crystal & system & functional & remark & result \\
\hline
amorphous In-Ga-Zn-O (In:Ga:Zn = 2:1:1) & Ga atom (bonded to 4 O; 3.94 Å from the defect) at an O vacancy holding one H (charge +1; as H on metal; the missing O was bonded to 3 In and 1 Ga; nearest metals In at 2.0 Å, Ga at 2.0 Å, In at 2.7 Å, In at 3.3 Å and Ga at 3.6 Å) & LAK on r²SCAN geometries & such values missed their lab check; a learned potential made the glass & gallium-71 quadrupolar coupling C_Q 12.8 MHz \\
β-Si3N4(0001) surface terminated with 6.0 NH2 and 6.0 NH per nm² & band of the N-H stretch of weakly hydrogen-bonded NH2 bonded to Hf and Si (the lower in wavenumber of 2 such; one mode per cell) at the reacting site after the step N-HfCl3* + NH3 → N-HfCl2(NH2)* + HCl (earlier: HfCl4 binds at N-H and loses Cl as HCl), 1.5 nm² supercell & DFT-PBEsol & not checked against measurements; the product may have lower forms & IR intensity per cell from the dynamic dipole normal to the surface 40 km/mol \\